Calculations on gaseous Mo(NH3)⁻ (sextet, anion of: amminemolybdenum) with PBE0-D3(BJ)//ωB97X-D3(BJ) (remark: the ion is at best metastable) yield an electronic energy of the octet relative to the sextet of 0.21 eV.